{"compound": "Ba3Ge4", "space_group": "Immm", "system": "(100) surface, 10.6 Å thick film", "method": "HSE06", "density of electronic states g(E) within roughly 0.2 eV on either side of the Fermi level [states/eV per atom]": 0.294}
{"compound": "ZnPt2Sc", "space_group": "P4/mmm", "system": "(110) surface, 7.0 Å thick film", "method": "vdW-DF", "density of electronic states g(E) within roughly 0.2 eV on either side of the Fermi level [states/eV per atom]": 0.313}
{"compound": "Sn2Sb2Te5", "space_group": "P-3m1", "system": "neutral H_i defect, 36 atoms/cell", "method": "LDA", "computed occupied-unoccupied gap [eV]": 0.000}
{"compound": "Cs2TeCl4Br2", "space_group": "I4/mmm", "system": "(100) surface, 15.1 Å thick film", "method": "PET-OMat-S (machine-learned potential)", "surface energy σ [J/m^2]": 0.05}
{"compound": "PdGd2BaO5", "space_group": "P4/mbm", "method": "HSE03", "highest spin moment of any atom [μB]": 6.844}
{"compound": "Nb2Fe2O7", "space_group": "C2/m", "system": "(110) surface, 10.0 Å thick film", "method": "PBEsol", "ionization potential (IP) [eV]": 4.62}
{"compound": "Mn3LiS4F2", "space_group": "P-3m1", "system": "P_S defect (3-fold site), substitution level 1/12", "method": "rVV10", "density of electronic states g(E) within roughly 0.4 eV on either side of the Fermi level [states/eV per atom]": 0.372, "spin polarization near the Fermi level [%]": 80.00, "total spin moment ms of the cell [μB]": 35.11, "highest spin moment of any atom [μB]": 3.996}
{"compound": "Nb2CSe2", "space_group": "R-3m", "method": "rev-vdW-DF2", "elastic stiffness constant C33 [GPa]": 52.96, "elastic stiffness constant C44 [GPa]": 10.43, "νH": 0.258}
{"compound": "In6TiGa11Sb18", "space_group": "P1", "method": "LDA", "remark": "doubtful: the moment doesn't fit the electron count, so bands are partly filled on this k-mesh", "highest spin moment of any atom [μB]": 0.639}
{"compound": "CuAuY2Si2", "space_group": "P-6m2", "system": "Zn_Cu defect, substitution level 1/4", "method": "SOGGA", "ΔE_sub [eV]": 0.07}
{"compound": "AlZnLa", "space_group": "C2/m", "method": "HSE06", "volume [A^3/atom]": 23.4}
{"compound": "monoclinic indium niobate", "system": "Li_In defect, substitution level 1/8", "method": "r2SCAN", "total spin moment ms of the cell [μB]": 2, "highest spin moment of any atom [μB]": 0.653}